Computed values

| Formula | System | Theory | Remark | Result |
|---|---|---|---|---|
| dissociation of adsorbed N₂H₄ into 2 adsorbed NH₂ on Rh(211) at a Cp precoverage of 1.7 nm⁻² | periodic surface cell of 1.78 square nanometres | RPBE//rev-vdW-DF2 | the search may have missed a lower arrangement of the layer; any barrier to entering the layer is left out | TS energy vs. gas-phase reactant -0.33 eV |
| splitting of surface-bound Si₃H₈ into adsorbed SiH₃SiH₂SiH₂ and one hydrogen adatom on the silicon-terminated (112) face of tetragonal MoSi₂ precovered with 8.1 chlorine atoms per square nanometer | periodic surface cell of 1.24 square nanometres | r2SCAN+rVV10//rev-vdW-DF2 | the same calculation in rev-vdW-DF2 missed its lab check on clean surfaces' barriers; the layer has a lower arrangement that the search missed; the surface itself rearranges; the layer rearranges into a higher form than its reference, and a lower one may exist; may include a further rebuilding of the surface | TS energy vs. gas-phase reactant 1.10 eV |
| reaction Ru(C₆H₆)(chd)* → Ru(cyclo[CCHCHCHCHCH])(chd)* + H* on Ru(101̄5) precovered with 5.9 NH per nm² | 1.69 nm² cell, chd: 1,3-cyclohexadiene | RPBE//rev-vdW-DF2 | the layer rearranges into a higher form than its reference, and a lower one may exist; the search may have missed a lower arrangement of the layer | TS energy vs. gas-phase reactant 1.46 eV; ΔΔE_TS (covered − clean, each vs. gas phase) 2.21 eV |
| reaction CO* → C* + O* on Si-terminated NiSi2(111) precovered with 7.8 CO per nm² | periodic surface cell of 1.15 square nanometres | optB88-vdW//rev-vdW-DF2 | the same calculation in rev-vdW-DF2 missed its lab check on clean surfaces' barriers; the layer has a lower arrangement that the search missed; the surface itself rearranges; the layer is metastable | TS energy vs. gas-phase reactant 0.79 eV; ΔΔE_TS (covered − clean, each vs. gas phase) -0.37 eV |